We ran r2SCAN on orthorhombic GeHfNi<sub>2</sub> (Cmcm) and found that its volume is 14.0 Å³/atom.

We ran r2SCAN+rVV10 on triclinic C<sub>38</sub>H<sub>38</sub>O<sub>2</sub> (P-1) and found that its energy above hull is 149 meV/atom, its cohesive energy is 5.04 eV/atom and its density is 1.30 g/cm³.

When orthorhombic CuInPdPt (Pmmm) is calculated with r2SCAN, the reflectance (450 nm) is 54 %, the reflectance (550 nm) is 59 %, the reflectance (633 nm) is 61 % and the reflectance (650 nm) is 62 %.

When rhombohedral P<sub>2</sub>Pd<sub>15</sub> (R-3) is calculated with r2SCAN, the electrons per atom (filled shells, Pd 4d) is 9.3, the band centre from the Fermi level (filled shells, Pd 4d) is -2.68 eV, the electrons per atom (filled shells, P 3p) is 3.1 and the band centre from the Fermi level (filled shells, P 3p) is -6.00 eV.

We ran r2SCAN on monoclinic C<sub>5</sub>Ca<sub>4</sub>Ni<sub>2</sub>Rh (C2/m) and found that its interband ε2 (3 eV) is 7.7 and its interband ε2 (5 eV) is 3.9.

When Cu2V2O7 (C2/c) is calculated with r2SCAN, the electron density of states mass is 3.6 m_e, the effective density of conduction states at 300 K is 1.7e+20 per cm³, the distance to the next conduction band of its spin is 0.18 eV, the hole mass is 1.7 m_e, the hole density of states mass is 2.2 m_e and the effective density of valence states at 300 K is 8e+19 per cm³.

When Y7In3N2 (Cmmm) is calculated with r2SCAN, the nearest neighbours (Y–N) is 2.36 Å and the nearest neighbours (Y–In) is 3.25 Å.

We ran r2SCAN on K2Cu3P4O12F4 (P21/c) and found that its bulk modulus is 36 GPa.